DFT results

compound; theory; remark; result
Pm-3m YPd3(110) on Fdd2 Ag2O3(010); r2SCAN+rVV10; this method failed a lab check: work of separation; work of separation 6.67 J/m²
AgTaxSb1−xO3 (x = 0.75)/CaxPb1−xTiO3 (x = 0.5) interface on SrTiO3(001); a dielectric-dependent hybrid + spin-orbit coupling; -; "hole barrier from the first layer into the second -1.017 eV; calculated first layer's gap 3.486 eV; calculated second layer's gap 2.259 eV"
Pt(001)/Sr-terminated SrHfO3(101); r2SCAN+rVV10; this method failed a lab check: a work of adhesion's change between two substrates; "work of separation 1.58 J/m²; work of adhesion (at most twice the metal's surface energy) 1.58 J/m²; contact angle 112 degrees"
ScAlN2(100) [wurtzite (11-20)] covered by TaN(11-20) [P-6m2]; r2SCAN+rVV10 with HSE06 band edges; this method failed a lab check: a barrier's change between two metals on one substrate; "electron barrier 1.72 eV; hole barrier 2.49 eV"
ScAlCO(01-12) on top of Sc2O3(100); r2SCAN+rVV10; -; "work of separation 1.92 J/m²; shortest distance across 1.80 Å; interface dipole 1.21 eV"
Bi(0001) contact to monolayer GaS; r2SCAN+rVV10; -; "unrelaxed work of separation 0.218 J/m²; spacing 3.458 Å; work function of the contact 4.027 eV; change of vacuum level on adding the sheet -0.061 eV"
AlInAs2(112) [zincblende (110)] on top of BeTe(110); r2SCAN+rVV10; -; "work of separation 1.38 J/m²; shortest distance across 2.21 Å; interface dipole -0.01 eV"
C2/c Nb2O5(100) on Fddd Ag2SO4(001); r2SCAN+rVV10; -; "work of separation 1.14 J/m²; shortest distance across 2.27 Å; interface dipole 1.27 eV"
cubic ZrO2(111) on top of In4Sn3O12(01-1); r2SCAN+rVV10; -; "work of separation 2.32 J/m²; shortest distance across 2.05 Å; interface dipole 0.02 eV"
TiGa3 on O-terminated diamond(100); r2SCAN with HSE06 band edges; this method failed its lab check; "electron barrier 2.79 eV; hole barrier 2.51 eV"
MgSiN2(010) on top of AlInN2(010) [wurtzite (10-10)]; r2SCAN+rVV10; -; "work of separation 1.78 J/m²; shortest distance across 1.82 Å; interface dipole 0.84 eV"
MoB on Ge(100); DFT-r2SCAN; -; interface energy 1.88 J/m²